{"formula": "Rh₄PdPt₂", "sg": "No. 166", "xc": "r2SCAN meta-GGA", "electric field gradient Vzz at Pt [×10²¹ V/m²]": 4.20, "EFG asymmetry (Pt)": 0.00}